Simulation summary

DFT (LDA) run on (In, P) co-doped anatase TiO2 (1 In_Ti + 1 P_Ti in 8 f.u.), lowest-energy ordering found, mechanically free, monoclinic Cm, ideal anatase axes chosen so that a ≤ b (remark: the same calculation in PBEsol on the r2SCAN+rVV10 structure missed its lab check) finished: high-frequency dielectric constant along a = 6.23, optical dielectric constant along the b axis = 5.72, ε∞ along c = 5.32
PBEsol on r2SCAN+rVV10 geometries run on superlattice of alternating (001) layers of anatase TiO2 and HfO2, 3 and 1 cation planes in turn, stress-free, space group C2, the ideal anatase cell's axes a ≤ b (remark: this method missed its lab check; its symmetry isn't settled) finished: high-frequency dielectric constant along a = 6.09, optical dielectric constant along the b axis = 6.09, ε∞ along c = 5.50